Calculations on a substitutional germanium impurity at the aluminum site (GeAl) in wurtzite aluminum arsenide (substituted fraction x = 1/24) with r2SCAN0 (remark: doubtful) yield a total magnetic moment per cell of 1 μ_B.
With vdW-DF-cx, we obtain for NiRu (110) (P4/mmm) (slab thickness = 10.9 Å) an electron work function of 5.07 eV.
Calculations on TiWTe8 (100) (P422) (slab thickness = 19.3 Å) with DFT-PBE yield an electron work function of 4.72 eV.
With MACE-MPA-0 (machine-learned potential), we obtain for a neutral gallium-on-phosphorus antisite defect (GaP) in ordered GaP0.5Sb0.5 (R3m) (28 atoms per supercell, pure elements as reference) a formation enthalpy of 0.90 eV.